Calculated properties

| crystal | symmetry | theory | result |
|---|---|---|---|
| Al2RuCo | No. 225 | DFT (PBEsol) | ω_log 23.5 meV; twice the first moment of the Eliashberg function α²F(ω) 122 meV² |
| ZrSc2P2H2 | No. 166 | DFT (PBEsol) | ω_log 26.9 meV; twice the first moment of the Eliashberg function α²F(ω) 358 meV² |
| RhHg2 | I4/mmm | DFT (PBEsol) | ω_log 6.4 meV; twice the first moment of the Eliashberg function α²F(ω) 23 meV²; thermodynamic critical field μ₀H_c(T = 0 K) 0 mT |
| PdNiLu2 | No. 123 | DFT (PBEsol) | ω_log 10.5 meV; twice the first moment of the Eliashberg function α²F(ω) 38 meV² |
| YSn2 | Cmmm | DFT (PBEsol) | ω_log 10.7 meV; London magnetic penetration depth of the defect-free crystal 49 nm; intrinsic coherence length ξ0 2811 nm; twice the first moment of the Eliashberg function α²F(ω) 71 meV² |
| BaRa3 | No. 221 | DFT (PBEsol) | ω_log 4.2 meV; twice the first moment of the Eliashberg function α²F(ω) 8 meV² |
| CuHfSiAs | No. 129 | DFT (PBEsol) | ω_log 22.3 meV; twice the first moment of the Eliashberg function α²F(ω) 145 meV² |
| BiTh2AcSb2 | No. 164 | DFT (PBEsol) | ω_log 9.5 meV; twice the first moment of the Eliashberg function α²F(ω) 33 meV² |
| Cu2Ac2Se | No. 166 | DFT (PBEsol) | ω_log 6.7 meV; London magnetic penetration depth of the defect-free crystal 69 nm; intrinsic coherence length ξ0 2037 nm; twice the first moment of the Eliashberg function α²F(ω) 47 meV² |
| AlSc3Li3Ge2 | No. 189 | DFT (PBEsol) | ω_log 19.4 meV; twice the first moment of the Eliashberg function α²F(ω) 113 meV² |
| AlPdLi2 | No. 216 | DFT (PBEsol) | ω_log 18.3 meV; London magnetic penetration depth of the defect-free crystal 31 nm; intrinsic coherence length ξ0 7687 nm; twice the first moment of the Eliashberg function α²F(ω) 264 meV² |
| Th2CH3 | P-3m1 | DFT (PBEsol) | ω_log 27.5 meV; London magnetic penetration depth of the defect-free crystal 57 nm; intrinsic coherence length ξ0 103 nm; Fermi-surface variation of the superconducting energy gap Δ 34 %; twice the first moment of the Eliashberg function α²F(ω) 1203 meV² |
| TaAs2S2 | No. 156 | DFT (PBEsol) | ω_log 12.9 meV; London magnetic penetration depth of the defect-free crystal 77 nm; intrinsic coherence length ξ0 85 nm; Fermi-surface variation of the superconducting energy gap Δ 136 %; twice the first moment of the Eliashberg function α²F(ω) 283 meV² |
| ZnCa2Si3 | No. 44 | DFT (PBEsol) | ω_log 17.9 meV; London magnetic penetration depth of the defect-free crystal 60 nm; intrinsic coherence length ξ0 1345 nm; twice the first moment of the Eliashberg function α²F(ω) 235 meV² |
| Ru2SrAs2 | No. 139 | DFT (PBEsol) | ω_log 11.5 meV; London magnetic penetration depth of the defect-free crystal 68 nm; intrinsic coherence length ξ0 1827 nm; twice the first moment of the Eliashberg function α²F(ω) 111 meV² |
| Ir2CaSiP | No. 107 | DFT (PBEsol) | ω_log 23.6 meV; twice the first moment of the Eliashberg function α²F(ω) 245 meV² |
| Pb3CdHg | No. 107 | DFT (PBEsol) | ω_log 4.1 meV; London magnetic penetration depth of the defect-free crystal 39 nm; intrinsic coherence length ξ0 184 nm; Fermi-surface variation of the superconducting energy gap Δ 29 %; twice the first moment of the Eliashberg function α²F(ω) 36 meV²; thermodynamic critical field μ₀H_c(T = 0 K) 32 mT |
| NbZr2H2 | No. 139 | DFT (PBEsol) | ω_log 15.6 meV; London magnetic penetration depth of the defect-free crystal 51 nm; intrinsic coherence length ξ0 48 nm; Fermi-surface variation of the superconducting energy gap Δ 31 %; twice the first moment of the Eliashberg function α²F(ω) 1206 meV² |
| LiPtBi | F-43m | DFT (PBEsol) | ω_log 7.1 meV; London magnetic penetration depth of the defect-free crystal 40 nm; intrinsic coherence length ξ0 564 nm; Fermi-surface variation of the superconducting energy gap Δ 16 %; twice the first moment of the Eliashberg function α²F(ω) 108 meV² |
| RaSrHg | I4mm | DFT (PBEsol) | ω_log 5.7 meV; London magnetic penetration depth of the defect-free crystal 64 nm; intrinsic coherence length ξ0 4503 nm; twice the first moment of the Eliashberg function α²F(ω) 18 meV² |
| Th2La | No. 71 | DFT (PBEsol) | ω_log 8.4 meV; London magnetic penetration depth of the defect-free crystal 41 nm; intrinsic coherence length ξ0 88 nm; Fermi-surface variation of the superconducting energy gap Δ 23 %; twice the first moment of the Eliashberg function α²F(ω) 74 meV² |
| Sn2AsSe | No. 166 | DFT (PBEsol) | ω_log 10.9 meV; London magnetic penetration depth of the defect-free crystal 45 nm; intrinsic coherence length ξ0 41 nm; Fermi-surface variation of the superconducting energy gap Δ 26 %; twice the first moment of the Eliashberg function α²F(ω) 178 meV² |
| Tl3Mg | No. 221 | DFT (PBEsol) | ω_log 3.8 meV; London magnetic penetration depth of the defect-free crystal 36 nm; intrinsic coherence length ξ0 211 nm; Fermi-surface variation of the superconducting energy gap Δ 22 %; twice the first moment of the Eliashberg function α²F(ω) 49 meV² |
| AlCaGe | No. 194 | DFT (PBEsol) | ω_log 16.1 meV; twice the first moment of the Eliashberg function α²F(ω) 95 meV² |